DFT results

We ran rev-vdW-DF2 on an adsorbed Cl atom on the mixed Al–Ir termination of IrAl(110) in the presence of preadsorbed I (3.9 atoms nm⁻²) (cell cross-section 1.02 nm^2) and found that its smallest bond length between Cl of the adsorbate and Al of the surface is 2.40 Å and its smallest bond length between Cl of the adsorbate and Ir of the surface is 2.52 Å.
We ran r²SCAN+rVV10 on MoCl5 adsorbed on bare AlN(10-10) (coverage 1.08 per nm², intact) (remark: partly dissociated, with a bond stretched by over 18%; at best metastable, as a reacted form is lower in r2SCAN+rVV10) and found that its shortest Cl_ads–Al_surf bond distance is 2.21 Å, its shortest Mo_ads–N_surf bond distance is 2.23 Å and its largest change in Mo-Cl bond length on adsorption is 0.440 Å.
We ran rev-vdW-DF2 on MoCp2Cl2 adsorbed on Mo(110) precovered with 14.3 Al per nm² (cell cross-section 1.75 nm^2) and found that its smallest bond length between Cl of the adsorbate and Al of the surface is 2.33 Å, its length of the longest Mo-C bond within the adsorbed species is 2.38 Å, its largest C-C bond length inside the adsorbate is 1.44 Å and its length of the longest Mo-Cl bond within the adsorbed species is 2.67 Å.